Computed values

[PBEsol] BiCsS2 (R-3m, #166): calculated E_g^dir = 1.575 eV; vs experiment: BiCsS2 (β, CsSbS2 type, P21/c): band gap = 1.43 eV
[PBEsol] B2NP (R3m): second-order elastic constant C44 = 180.6 GPa, polycrystalline Poisson's ratio ν (Hill average) = 0.169, calculated Vickers hardness (empirical relation) = 28.58 GPa, speed of sound (longitudinal, polycrystalline) = 12.23 km/s, transverse elastic wave velocity in the polycrystal = 7.721 km/s, Debye temperature (elastic) = 1229 K
[MGGAC] Ca4Po3S (Pm-3m): electron band mass = 0.37 mₑ
[DD-RSH-CAM] AlAs2B (Pmm2, #25), biaxial ε_∥ = -3%, (001) plane: calculated band gap E_g = 0.9 eV
[HSE06] CNbRuTa (P-6m2, #187): ΔE_f = -0.5 eV atom⁻¹
[PET-OMAD-S (machine-learned potential)] GaNTi2 (R3m, #160): average volume per atom = 13 Å³/atom
[LDA] AsClTe (P3m1, #156) (remark: doubtful): relative permittivity ε_r (electronic contribution, averaged over directions) = 13.48, isotropically averaged refractive index n(λ → ∞) = 3.672
[HSE06] F6KLiZr (P312, #149): ΔE_f = -3.6 eV atom⁻¹
[PBEsol] Co2Ir2Sb4TeSe3 (P1): electron band mass = 0.42 mₑ
[r2SCAN] HfNTa (Pmn21, #31), cell parameters taken from HfZrN: average nearest-neighbor distance = 2.236 Å, mean bond length between the Ta site and its 3 nearest neighbours = 2.237 Å
[PBEsol] ordered BaPdSi1.5Ge1.5 (C2, #5): ΔE_f = -0.6 eV atom⁻¹
[SevenNet-0+D3(BJ) (machine-learned potential)] F2LuS2Sc (Imma, #74): ΔE_f = -3.0 eV atom⁻¹
[r2SCAN] Mn2TaTi4V3 (Amm2, #38): bulk modulus B_0 = 159 GPa
[r2SCAN] Cd2Zn4Se4STe (P1), on the lattice of Mg2Zn4Se4STe: calculated E_g^dir = 1.749 eV
[PBEsol] Ti5TaAl2C4 (P-3m1) (remark: without LO-TO splitting): top zone-centre optical mode = 672 1/cm
[LDA] Cu2S4V (P-42m, #111), biaxial ε_∥ = +2.4%, (001) plane: calculated band gap E_g = 0.0 eV
[LDA] CSi7Sn2 (R3m, #160), biaxial ε_∥ = +0.75%, (0001) plane: average volume per atom = 20 Å³/atom
[LDA] T′-CuLa2O4, -2.25% biaxial strain in (100), no Poisson relaxation: average DOS within approximately ±0.2 eV of the Fermi level = 0.205 states/eV per atom, elastic strain energy = 15.20 meV/atom, direction-averaged in-plane stress σ_ip (positive for tension) = -8.292 GPa
[vdW-DF-C09] Al4As7In3 (R3m, #160): calculated E_g^dir = 0.774 eV
[SevenNet-0 (machine-learned potential)] Hg2SnSiAs4 (I-42m): second-order elastic constant C44 = 15.17 GPa, polycrystalline Poisson's ratio ν (Hill average) = 0.383, speed of sound (longitudinal, polycrystalline) = 3.196 km/s, transverse elastic wave velocity in the polycrystal = 1.393 km/s, Debye temperature (elastic) = 154.7 K
[PET-OMat-S+D3(BJ) (machine-learned potential)] H2ScBr5 (P1): arithmetic mean of the Voigt and Reuss shear moduli = 9.87 GPa, VRH-averaged elastic modulus E = 23.35 GPa, polycrystalline Poisson's ratio ν (Hill average) = 0.183
[r2SCAN] LaCu5F8 (I-4m2) (remark: without LO-TO splitting): top zone-centre optical mode = 528 1/cm
[r2SCAN] ordered Ga0.75Al0.25P0.5As0.5 (Pmm2, #25): a = 3.936 Å, unit-cell parameter b = 3.936 Å, unit cell dimension c = 11.11 Å, ρ = 4.321 g/cm3, average nearest-neighbor distance = 2.395 Å, minimum distance from Ga to its nearest neighbors = 2.380 Å
[WC] Cr3Ru4V (Im-3m, #229): magnetic moment per atom = 0.8 μ_B/atom